First-principles data

Within r2SCAN+rVV10//rev-vdW-DF2, AlH2Cp adsorbed on Al/Ir-terminated IrAl(110) (remark: the same calculation in rev-vdW-DF2 missed its lab check; a bond is so stretched that an adsorbate may be little more than its pieces) is found to have a formation energy (against AlH2Cp(g)) of -4.72 eV and a formation energy (against Al(s), CH4(g) and H2(g)) of 2.69 eV. Within r2SCAN+rVV10, the reaction InCH3(g) → InCH3* (adsorption of a growth species) on clean GaP(001)-2×4 with mixed dimers (2.36 nm² cell) (remark: not checked against measurements; a bond of the slab itself opens) is found to have an adsorption energy (negative if bound) of -1.75 eV. Within PBE0-D3(BJ), the gas-phase reaction ZnMe(SiCl3) → ZnMe + SiCl3 is found to have a bond dissociation enthalpy at 298 K of 287.1 kJ/mol and a reaction entropy at 298 K and 1 bar of 160 J/(mol K). MoOCl3 adsorbed on Mo(110) precovered with 5.3 Cl per nm² (1.12 nm² cell) was studied in r2SCAN+rVV10//rev-vdW-DF2 (remark: the same calculation in rev-vdW-DF2 missed its lab check on clean surfaces; the layer rearranges into a higher form than its reference, and a lower one may exist; it may split as it lands), where its adsorption energy (negative if bound) equals -4.11 eV. The O_i–C_i center in elemental silicon (charge +1, Cs symmetry, local vibrational mode: the highest of 4) was studied in PBEsol at r2SCAN's lattice, where its harmonic wavenumber (64-site cell, one k-point) equals 1058 cm-1. a single Cu adatom on two layers of pseudomorphic Ti on Ta(110) was studied in transition-state theory on RPBE with PBEsol's prefactor (remark: not checked against measurements; the added element's arrangement is assumed), where its rate per path of hopping in the easiest direction (25 °C) equals 1e+09 s⁻¹, its rate per path of hopping in the easiest direction (100 °C) equals 4.6e+09 s⁻¹, its rate per path of hopping in the easiest direction (250 °C) equals 2.6e+10 s⁻¹ and its rate per path of hopping in the easiest direction (400 °C) equals 6.6e+10 s⁻¹. Interstitial Li in α-Ga2O3 (R-3c) (charge +1, no free-carrier scattering, averaged over directions) was studied in PBEsol (partly with r2SCAN force constants) + T-matrix and Boltzmann transport (remark: the same calculation in r2SCAN missed its lab check on dopants that give free carriers; the defect's scattering is probably a little low), where its threshold defect concentration (lowering the lattice thermal conductivity at 300 K by 10%) equals 1.7e+20 cm⁻³. gaseous Ir(OAc) (name: (acetato)iridium) was studied in ωB97M-V//ωB97X-D3(BJ) (remark: a ground state's spin is unsure), where its Ir 5d share of the extra electron's orbital in the rearranged anion equals 90 %, its O 2p share of the extra electron's orbital in the rearranged anion equals 8 % and its root-mean-square radius of the extra electron's orbital in the rearranged anion equals 1.3 Å. the gas-phase reaction e + CHBr3 → CBr3 + H⁺ + 2e was studied in ωB97M-V//ωB97X-D3(BJ), where its thermochemical threshold energy at 0 K equals 17.43 eV. TiAl3-type TaNi3 (r2SCAN structure) was studied in PBEsol + Boltzmann transport with a constant mean free path (remark: the same calculation in r2SCAN missed its lab check), where its ordinary weak-field Hall coefficient at 295 K (negative if electron-like) (field along a) equals 1.20 ×10⁻¹⁰ m³/C, its ordinary weak-field Hall coefficient at 295 K (negative if electron-like) (field along c) equals 0.450 ×10⁻¹⁰ m³/C and its ordinary weak-field Hall coefficient at 295 K (negative if electron-like) (averaged over directions) equals 0.951 ×10⁻¹⁰ m³/C. Within HISS, interstitial-type H defect near the boundary of non-crystalline HfO2 on non-crystalline InGaZnO4 (5.8 Å into the amorphous InGaZnO4 from interface 1, bonded to 1 O at charge +1, bonded to 1 Ga + 1 In + 1 Zn at charge -1) (remark: one site in one model; shallow levels aren't counted) is found to have a stable charge across the gap of amorphous InGaZnO4 of 1 e. Within r2SCAN-D4//ωB97X-D3(BJ), the gas-phase dissociation Zn(allyl)Me → Zn(allyl) + CH3 (remark: not checked against measurements) is found to have a bond dissociation energy at 0 K of 2.79 eV.